{"formula": "amorphous InGaZnO4 (cooled at 270 K/ps)", "case": "In atom (bonded to 5 O; to 6 O without the defect; 3.61 Å from the defect) at interstitial H (charge -1; as a hydroxyl; nearest metals Ga at 2.3 Å, Ga at 2.8 Å, In at 3.3 Å, In at 3.3 Å and In at 3.6 Å)", "xc": "HSE06 on r2SCAN geometries", "remark": "such values missed their lab check, which had only other elements; a learned potential made the glass; metals trap two of the electrons, and in HSE06 such forms are almost never as stable as charge +1", "QCC C_Q for In-115 [MHz]": 239}